Calculations on the (113) TB in MnP-type NiSi with RPBE (remark: not checked against measurements) yield a separation energy of 2.18 J/m2.
Calculations on CsCl-type IrAl with a Σ33 (225)[1-10] symmetric tilt grain boundary with r²SCAN (remark: not checked against measurements) yield a separation energy of 3.70 J/m2.
With r²SCAN, we obtain for the Σ33(714)[11-2] symmetric tilt GB in fcc Rh (remark: not checked against measurements; the work of separation may be too high; may not be converged) a separation energy of 3.96 J/m2.
Calculations on the Σ5 (210)[001] symmetric tilt grain boundary in rock-salt MgO with r²SCAN (remark: not checked against measurements) yield a separation energy of 2.12 J/m2.
With RPBE, we obtain for the (20-25)[1-210] symmetric tilt grain boundary in hcp Os (remark: not checked against measurements; a lower structure may exist; the cut leaves faces that lie above the crystal's plain ones; may depend on the cell's size) a separation energy of 5.35 J/m2.
Calculations on the junction of (110)-oriented bcc molybdenum and (111)-oriented fcc copper with 7.8 atoms of nitrogen per nm² between them (listed bottom to top, common cell with 11:14 surface unit cells, peak strain 1.7%, successive crystals' close-packed directions rotated 4°) with r²SCAN (remark: this method missed its lab check; an idealized interface) yield a minimum work of separation of 2.03 J/m2.
Calculations on the bcc Mo(110) / 7.2 O atoms per nm² / hcp Ru(0001) junction (listed bottom to top, common cell with 14:15 surface unit cells, peak strain 1.4%, successive crystals' close-packed directions rotated 11°) with RPBE (remark: the same calculation in r2SCAN missed its lab check; an idealized interface) yield a minimum work of separation of 1.95 J/m2.
With PBEsol, we obtain for the Σ61 (954)[-111] symmetric tilt grain boundary in fcc Al (remark: not checked against measurements) a separation energy of 1.71 J/m2.
With PBEsol, we obtain for the Σ11 (332)[1-10] symmetric tilt grain boundary in rock-salt TiN (remark: not checked against measurements) a separation energy of 3.74 J/m2.
With PBEsol, we obtain for the Σ9(5 5 11)/(1 1 13)[1-10] asymmetric tilt grain boundary of fcc iridium (remark: not checked against measurements) a separation energy of 5.14 J/m2.
With r²SCAN, we obtain for the Σ25(534)[11-2] symmetric tilt GB in bcc Fe (remark: not checked against measurements; r2SCAN probably overstates its magnetism) a separation energy of 4.12 J/m2.
With RPBE, we obtain for the (203)[010] symmetric tilt grain boundary in MoSi2 with the C11b structure (remark: not checked against measurements) a separation energy of 2.72 J/m2.